DFT results

Crystal & Space group & Case & Method & Remark & Result \\
\hline
FeTi2O5 & Cmcm & (001) surface, 10.0 Å film & HLE16 & - & E$_{vac}$ − E$_{VBM}$ 5.88 eV \\
Zr2CuZn6 & - & (0001) film, about 11 Å thick (on the ordered crystal's own axes), with Mg for the outermost Zn & N12 & - & electron work function 3.81 eV \\
LaSbSn$_{2}$ & P4/mmm, no. 123 & substitutional As on the Sb site (AsSb), 1/8 substitution & r2SCAN+D3(BJ) & - & density of states within about 0.4 eV of the Fermi energy 0.548 states/eV per atom \\
BaSeTe & Imm2, no. 44 & - & DFT-HSE06 & doubtful: it includes the strain energy of another functional's geometry & enthalpy of formation -1.41 eV per atom \\
PdSnZr & Pnma, no. 62 & - & rev-vdW-DF2 & doubtful: it includes the strain energy of another functional's geometry & enthalpy of formation -0.56 eV per atom \\
ordered CrHf$_{0.5}$Zr$_{0.5}$N$_{2}$ & R3m, no. 160 & substitutional Ni on the Cr site (NiCr) (site 1 of 2), 1/8 substitution & DFT-PBEsol & - & unit-cell parameter a 3.108 angstrom; unit-cell edge length c 28.93 angstrom; average distance from the impurity site to the 6 nearest atoms 2.148 angstrom; relative variation of the volume per atom 0.418 % \\
BiKSeTe(11$\bar{2}$0) slab & R3m, no. 160 & slab thickness = 4.4 Å & DFT-PBEsol & - & electron affinity 2.74 eV \\
Ca$_{2}$Pd$_{2}$Si & Fdd2, no. 43 & neutral Si-on-Pd antisite defect (SiPd), 30 atoms per supercell, pure elements as reference & DFT-HSE06 & doubtful: it includes the strain energy of another functional's geometry & formation energy E$_{f}$ 1.42 eV \\
SnTe$_{5}$Tl$_{2}$ & Fmmm, no. 69 & substitutional Sb on the Te site (SbTe) (4-fold site), 1/20 substitution & DFT-PBEsol & - & ΔE$_{sub}$ 0.15 eV \\
GeSi$_{5}$(010) slab & P2$_{1}$/m, no. 11 & hydrogen-terminated film, 5.8 Å thick & r2SCAN+rVV10 & - & electron affinity 3.23 eV \\
Mg$_{2}$V$_{2}$O$_{7}$ (magnesium pyrovanadate) & C2/m, no. 12 & substitutional P on the O site (P$_{\mathrm{O}}$) (4-fold site), 1/21 substitution & DFT-PBEsol & - & total spin magnetic moment of the cell 1 μ_B; largest local magnetic moment (spin contribution) 0.365 μ_B \\
chalcopyrite silver indium sulfide & - & substitutional Co on the In site (CoIn), 1/8 substitution & DFT-r2SCAN & - & largest local magnetic moment (spin contribution) 2.505 μ_B \\
Pb2ZnO2Cl2 & C2/m & - & DFT (LDA) & - & hole effective mass m$_{h}$* harmonically averaged over directions 1.003 m0 \\
ZrCu4Zn & F-43m & neutral Zr-on-Cu antisite, 24-atom cell & DFT-r2SCAN & - & mean outward relaxation of the nearest neighbours around the defect 0.088 angstrom; maximum host-atom displacement Δr$_{max}$ 0.104 angstrom \\
Sb$_{6}$Ti$_{6}$Zr & P6/mmm, no. 191 & - & DFT-PBEsol & - & density of states within about 0.4 eV of the Fermi energy 0.609 states/eV per atom \\
CdSnTe$_{2}$ & P4/mmm, no. 123 & - & DFT (LDA) & - & density of states within about 0.4 eV of the Fermi energy 0.264 states/eV per atom \\
CaSc$_{2}$Zn$_{9}$ & C2/m, no. 12 & - & DFT-r2SCAN & - & density of states within about 0.4 eV of the Fermi energy 0.526 states/eV per atom \\
AsPt$_{8}$Sc$_{2}$ & P4/mmm, no. 123 & - & DFT-r2SCAN & - & unit-cell parameter a 3.982 angstrom; unit-cell edge length c 11.13 angstrom \\
Ni$_{3}$Pt(11$\bar{2}$0) slab & R$\bar{3}$m, no. 166 & slab thickness = 3.9 Å & DFT-HSE06 & - & net spin moment 0.85 μB per atom \\
Cd2ZnS2Te & Cm & - & DFT-HSE06 & - & closest atom–atom distance 2.343 angstrom \\
CoW(11$\bar{2}$0) slab & R$\bar{3}$m, no. 166 & slab thickness = 5.4 Å & PBEsol+DMFT & - & calculated electronic band gap 0.00 eV \\
Ti5Te4 & I4/m & Co substituting for Ti (12-fold site), 20% Co & rMS-RPBEl & - & density of states within about 0.4 eV of the Fermi energy 0.616 states/eV per atom; spin polarization around the Fermi energy -8.54 %; total spin magnetic moment of the cell 1.612 μ_B; largest local magnetic moment (spin contribution) 1.611 μ_B \\
CoNi$_{4}$Pd$_{2}$(11$\bar{2}$0) slab & R3m, no. 160 & slab thickness = 6.4 Å & optPBE-vdW & - & density of states within about 0.2 eV of the Fermi energy 1.505 states/eV per atom; spin polarization around the Fermi energy -72.60 %; largest local magnetic moment (spin contribution) 1.937 μ_B \\
CaIr$_{2}$Sn$_{2}$(110) slab & P4/nmm, no. 129 & slab thickness = 6.5 Å & HISS+SOC & - & calculated electronic band gap 0.00 eV \\
SrMnF5 & C2/c & O substituting for F (site 1 of 3), 1 in 20 & DFT-HSE06 & not the ground state; doubtful: this method may have relaxed the cell to another structure than the given one & calculated max. energy gap near E$_{F}$ 3.240 eV; calculated energy gap between occupied and unoccupied states 3.240 eV \\
Co$_{8}$Mo(110) slab & I4/mmm, no. 139 & slab thickness = 15.8 Å & DFT-PBEsol & - & electron work function 4.75 eV \\
Cu$_{2}$LaSbSn & - & (110) film, thickness ≈ 9 Å, indexed as {100} in the underlying tetragonal cell, Zn substituted for the outermost Cu & DFT-HSE06 & - & electron work function 3.80 eV \\
antiperovskite AlLa$_{3}$N & - & substitutional Ga on the Al site (GaAl), 1/8 substitution & DFT-HSE06 & - & density of states within about 0.4 eV of the Fermi energy 0.414 states/eV per atom \\
GaRu$_{2}$W(110) slab & P4/mmm, no. 123 & slab thickness = 8.4 Å & r2SCAN+SOC & - & electron work function 4.86 eV \\
NaSe$_{8}$Ti$_{5}$ & C2/m, no. 12 & neutral Ti vacancy (VTi) (site 3 of 3), 28-atom simulation cell & r2SCAN-L & - & density of states within about 0.4 eV of the Fermi energy 0.627 states/eV per atom \\
Pt$_{2}$Sn$_{3}$ & P6$_{3}$/mmc, no. 194 & substitutional Pb on the Pt site (PbPt), 6.25% Pb substitution & TM & - & density of states within about 0.4 eV of the Fermi energy 0.341 states/eV per atom \\
AsFe$_{2}$Ni & I4/mmm, no. 139 & substitutional Sn on the As site (SnAs), 1/9 substitution & DFT-r2SCAN & - & unit-cell parameter a 3.542 angstrom; unit-cell edge length c 7.849 angstrom; average distance from the impurity site to the 12 nearest atoms 2.648 angstrom; relative variation of the volume per atom 1.178 % \\